| formula | symmetry | functional | mass per unit volume [g cm⁻³] | mean NN distance [Å] | lattice parameter along the a axis [Å] | unit-cell parameter c [Å] | average first-shell bond length around the K site [Å] | experimental value |
|---|---|---|---|---|---|---|---|---|
| K3Sb | P63/mmc | DFT-r2SCAN | 2.307 | 3.545 | 6.074 | 10.77 | 3.853 | density = 2.35 g/cm³ (hexagonal, calculated density), a = 6.03, c = 10.69 Å (α) |